Computed values

In8ZnMg2 (space group P4/mmm) was studied in r²SCAN, where its compression modulus equals 45 GPa.

Within r²SCAN, Ba2CeCu2S5 (space group C2/m) is found to have a compression modulus of 54 GPa.

Within r²SCAN, ZrLaAsO (space group P4/nmm) is found to have a compression modulus of 79 GPa.

V2CuSe2S2 (space group F-43m) was studied in r²SCAN, where its compression modulus equals 91 GPa.

Co2TaB (space group P2_1/c) was studied in r²SCAN, where its compression modulus equals 267 GPa.

Rh2MgB2 (space group I4/mmm) was studied in r²SCAN, where its compression modulus equals 205 GPa.

Within r²SCAN, SnCuDy3S7 (space group P6_3) is found to have a compression modulus of 66 GPa.

Ca2YBiO6 (space group R-3) was studied in r²SCAN, where its compression modulus equals 124 GPa.

Within r²SCAN, Y2LaCa (space group P4mm) is found to have a compression modulus of 29 GPa.

PtI3 (space group C2/c) was studied in r2SCAN+rVV10, where its compression modulus equals 22 GPa.

Within r2SCAN+rVV10, SrAuSbTe3 (space group P21/m) is found to have a compression modulus of 38 GPa.

MnWY2Si2C (space group Cm) was studied in r²SCAN, where its compression modulus equals 120 GPa.